| crystal | system | method | quadrupole coupling eQVzz/h of ²⁷Al [MHz] | field-gradient asymmetry η | net spin on the atom (in its Voronoi cell) [electrons] | net s spin on the atom (in its PAW sphere) [electrons] | net p spin on the atom (in its PAW sphere) [electrons] | net d spin on the atom (in its PAW sphere) [electrons] |
|---|---|---|---|---|---|---|---|---|
| AlN (aluminum nitride) | Ti<sub>Al</sub>–Si<sub>Al</sub> pair, charge -1, spin 3/2, about C1 symmetry, nucleus: Al with 4 N at 1.85 to 1.91 Å, 5.24 Å from the atom with the most spin | HSE06 | -3.35 | 0.68 | 0.017 | 0.006 | 0.005 | 0.001 |